Computed values

Hf2FeGa3 (P63/mmc) by r2SCAN meta-GGA => largest local spin moment inside an integration sphere 2.49 μB, total energy of the lowest non-AM ordering minus that of the lowest AM ordering -63 meV per magnetic atom
tetragonal Ga4La2MgNi3 (P-4m2, tetragonal) by r2SCAN meta-GGA => n(La 5d) per atom summed over filled states 2.2, centroid of the occupied La 5d PDOS (E_F = 0) -2.31 eV, n(La 4f) per atom summed over filled states 0.2, centroid of the occupied La 4f PDOS (E_F = 0) -1.46 eV, n(Ni 3d) per atom summed over filled states 8.9, centroid of the occupied Ni 3d PDOS (E_F = 0) -1.65 eV